When gaseous AlH2(NCO) (name: dihydrido(isocyanato)aluminium) is calculated with ωB97X-D3(BJ), the zero-point energy is 0.737 eV, the lowest harmonic wavenumber is 53 cm-1 and the highest harmonic wavenumber is 2382 cm-1.

We ran RPBE on rescaled r2SCAN geometries on an unsupported 0.61-nm-thick nanosheet with (001) faces, made of TiAl [P4/mmm] (indices of the four-atom cell, 3 atomic layers, both faces Al-terminated, 300 K, current along [1-10]) (remark: not checked against measurements) and found that its ballistic conductance per width is 3.03 G₀/nm, its ballistic conductance per cross-sectional area is 0.381 ×10¹⁵ S/m², its ratio to the bulk's ballistic conductance per area is 0.452 and its ratio to the bulk's conductivity (at the same constant relaxation time) is 0.391.

When a B–C defect pair (B(Si)–C(O)) in α-quartz SiO2 (charge 0, spin 1/2, about C1 symmetry, nucleus: Si with 3 O at 1.62 to 1.63 Å and 1 C at 1.85 Å, 1.85 Å from the atom with the most spin) is calculated with HSE (remark: the isotropic part lacks core polarization), the principal ²⁹Si hyperfine value (smallest in size) is 48.7 MHz, the principal ²⁹Si hyperfine value (middle in size) is 57.2 MHz and the principal ²⁹Si hyperfine value (largest in size) is 60.2 MHz.

We ran ωB97X-D3(BJ) on the formation of CuH2Cl from CuCl and H2 by gas-phase oxidative addition and found that its activation entropy at 298 K and 1 bar (from separated reactants, triplet path) is -80.8 J/(mol K) and its zero-point contribution to the activation enthalpy (from separated reactants, triplet path) is -8.3 kJ/mol.

We ran HSE06 (relaxed in HSE06) on an O vacancy holding two H in amorphous InGaZnO4 (cooled at 3 K/ps) (8 sampled sites that can trap electrons, Fermi level at the conduction band minimum) (remark: a learned potential made the glass; not checked against measurements) and found that its share of sites whose stable charge is +2 is 100 %.

We ran optB88-vdW//rev-vdW-DF2 on MoO2(NH3)Cl2* → MoO2(NH3)Cl* + Cl* on the Mo/N-terminated β-Mo2N(001) surface (remark: the same calculation in rev-vdW-DF2 missed its lab check) and found that its activation barrier from the adsorbed reactant is 0.35 eV.

We ran PBEsol on HSE06 geometries on a C–N defect pair (C(O)–N(O)) in sapphire (Al2O3) (charge +1, spin 1, about C1 symmetry, nucleus: Al with 5 O at 1.85 to 2.02 Å and 1 N at 2.05 Å, 2.71 Å from the atom with the most spin) (remark: the ground state is unsure) and found that its quadrupole coupling eQVzz/h of ²⁷Al is 4.11 MHz and its net spin on the atom (in its Voronoi cell) is 0.026 electrons.

When an isolated C⁰–Te⁰ atom pair (pair energy minus the sum of the isolated-atom energies, lowest state found) is calculated with scalar-relativistic MP2 (remark: not checked against measurements), the interaction energy (0.15 Å apart) is 10233.3 eV, the interaction energy (0.2 Å apart) is 5968.5 eV, the interaction energy (0.25 Å apart) is 3713.9 eV, the interaction energy (0.3 Å apart) is 2441.7 eV, the interaction energy (0.35 Å apart) is 1693.6 eV and the interaction energy (0.4 Å apart) is 1226.9 eV.

When the product complex for the gas-phase abstraction reaction PtF6 + H → PtF5 + HF (multiplicity = 2) is calculated with ωB97M-V//ωB97X-D3(BJ) (remark: not checked against measurements; strong spin-orbit coupling is left out), the enthalpy at 298 K relative to the separated reactants is -486.0 kJ/mol.

When O vacancy in amorphous In–Zn–O with a cation ratio In:Zn of 2:1 (168-atom supercell, sample 4, E_F at the CBM, referenced to ½O2) is calculated with HSE06 (relaxed in HSE06) (remark: a learned potential made the glass; not checked against measurements), the formation energy at the most stable site (charge +2) is 1.29 eV and the formation energy at the most stable site (charge 0) is 2.48 eV.

We ran LAK on r2SCAN geometries on a metal with a share of the trapped electrons at an O vacancy holding one H (charge -1; with two electrons trapped on metals) in amorphous In-Ga-Zn oxide (In:Ga:Zn = 3:1:1) (remark: such values missed their lab check; a learned potential made the glass; most sites may ionize in a larger cell; some sites include a lasting rearrangement of the glass; most sites are probably less stable than at charge +1) and found that its size of the quadrupole coupling C_Q of ⁷¹Ga (mean over 5 sites where that is Ga) is 23.7 MHz, its size of the quadrupole coupling C_Q of ⁷¹Ga (lowest of 5 sites where that is Ga) is 17.0 MHz, its size of the quadrupole coupling C_Q of ⁷¹Ga (highest of 5 sites where that is Ga) is 36.3 MHz and its scatter (1σ) of the size of the quadrupole coupling C_Q of ⁷¹Ga (over 5 sites where that is Ga) is 7.6 MHz.

When the reaction OH* → O* + H* (ligand's decomposition on a metal; following H2O → OH* + H) on Rh(111) surface, no adsorbates or surface termination groups (surface supercell of 0.99 nm²) is calculated with RPBE//r2SCAN+rVV10 (remark: not checked against measurements; its electronic state is in doubt; r2SCAN+rVV10's magnetism here may be an artefact), the reaction energy is -0.20 eV.

When Cu substituting for Zn (Cu(Zn)) in sphalerite ZnSe is calculated with r2SCAN with HSE06 band edges (remark: a further charge may be stable; this method missed its lab check), the highest stable charge is 0.00 e and the lowest stable charge is -1 e.

We ran rev-vdW-DF2//r2SCAN+rVV10 on (cyclopentadienyl)tris(dimethylamido)hafnium adsorbed on a full inhibitor layer of CF3COOH (bound by CF3COOH + OH* → C2O2F3* + H2O; 4.2 per nm²) on amorphous HfO2 with 6.7 OH per nm² (1.19 nm² cell) (remark: not checked against measurements; one patch of a glass that a learned potential made) and found that its molecular adsorption energy (negative if bound) is -0.55 eV.

We ran r2SCAN-D4//ωB97X-D3(BJ) on the gas-phase dissociative electron attachment e⁻ + GaH → Ga + H⁻ (remark: not checked against measurements) and found that its thermochemical threshold energy at 0 K is 2.06 eV.

We ran transition-state theory on rev-vdW-DF2//r2SCAN+rVV10 (no better than guessing on published processes) on the initial uptake of HfCl4 after the inhibitor ethanol (100 Pa; a layer with a one-molecule gap in each cell wherever it stays) on clean copper (111) versus OH-terminated amorphous TiO2 (4.1 OH/nm²) (P_prec = 10 Pa) (remark: this method missed its lab check on sticking probabilities; first steps on ideal surfaces, not a film's selectivity; one patch of a glass that a learned potential made; the limits are for a further step that takes 1 s or no time; this approach missed its lab check on selectivity; uptake on TiO2 is rough) and found that its lower limit of log10 of the uptake rate on Cu(111) over that on TiO2 (150 °C) is -8.8, its lower limit of log10 of the uptake rate on Cu(111) over that on TiO2 (250 °C) is -10.2, its upper limit of log10 of the uptake rate on Cu(111) over that on TiO2 (150 °C) is 0.0 and its upper limit of log10 of the uptake rate on Cu(111) over that on TiO2 (250 °C) is 0.0.

We ran r2SCAN + spin-orbit coupling on Nb2B3 [Cmcm] (relaxed using the r2SCAN functional, c the shortest axis and b the longest) and found that its mean Fermi velocity is 6.99 ×10⁵ m/s.

We ran PBE0-D3(BJ)//ωB97X-D3(BJ) on the gas-phase dissociative ionization e⁻ + Ru(allyl)2(cod) → Ru(allyl)(cod)⁺ + allyl + 2 e⁻ (cod: 1,5-cyclooctadiene) (remark: not checked against measurements) and found that its thermochemical threshold energy at 0 K is 8.47 eV.

We ran ωB97M-V//r2SCAN+rVV10 on the etch step (*Si)2(*SiCl)GeCl + HCl(g) → (*Si)(*SiCl)GeCl2 + *SiH (HCl breaking the Ge-Si back bond; Ge in place of the reacting Si atom) on Si(100)-(2×1) passivated with one Cl per dimer atom (two per dimer) (cell area 1.18 nm²) (remark: not checked against measurements) and found that its adsorption energy before reaction (negative if bound) is -0.17 eV and its reaction energy (from the separated reactants to the product) is 0.37 eV.

When a bilayer of α-In2Se3-type Ga2S3 (fourfold side down) on α-In2Se3-type Ga2S3 (fourfold side up) in AcBbA AbBcA stacking (registry given bottom first, anions in caps) is calculated with rev-vdW-DF2 (remark: not checked against measurements; sensitive to the choice of valence shells), the energy relative to AcBbA BcCaB stacking is 65.98 meV per unit cell and the interlayer spacing between the facing atomic planes is 3.763 Å.

We ran r2SCAN on r2SCAN+rVV10 geometries on an unsupported 16-cation-layer slab model of the rutile (P42/mnm) GeO2 (001) surface (no adsorbates) (remark: not checked against measurements) and found that its surface energy (mean of both faces) is 2.31 J/m2, its energy relative to the bulk rutile (P42/mnm) phase is 349.1 meV per cation and its magnitude of the difference between its faces' vacuum levels is 0.00 eV.

We ran HSE06 on r2SCAN geometries on an O atom (bonded to 1 Ga and 2 Zn; 3.29 Å from the defect) at an O vacancy holding one H (charge +1; as H on metal; the missing O was bonded to 4 Zn; nearest metals Zn at 1.9 Å, Zn at 2.1 Å, Zn at 2.4 Å, Zn at 2.8 Å and Zn at 2.9 Å) in amorphous In-Ga-Zn oxide (In:Ga:Zn = 1:1:4) (remark: such values missed their lab check; a learned potential made the glass) and found that its quadrupole coupling C_Q of ¹⁷O is -3.90 MHz.

We ran B3LYP-D4/C-PCM with no outer waters on aqueous [Ru(C2H7NO)2(H2O)2]³⁺ (octahedral, doublet, ligand bound by 2 alcohol OH and 2 amine N, protonated at coordinated alcohol O ×2; ligand, in any protonation state: ethanolamine) and found that its O-H bond length of the most positive H is 0.974 Å, its zero-point energy is 675.5 kJ/mol and its coordination number of Ru is 6.

When an isolated Ar⁰–La⁰ atom pair (lowest-lying electronic state obtained) is calculated with scalar-relativistic r2SCAN, the energy of the next electron configuration found above the lowest (1.5 Å apart) is 0.06 eV, the energy of the next electron configuration found above the lowest (1.6 Å apart) is 0.27 eV, the energy of the next electron configuration found above the lowest (1.8 Å apart) is 0.33 eV, the energy of the next electron configuration found above the lowest (2 Å apart) is 0.14 eV, the energy of the next electron configuration found above the lowest (2.2 Å apart) is 0.07 eV and the energy of the next electron configuration found above the lowest (2.4 Å apart) is 0.06 eV.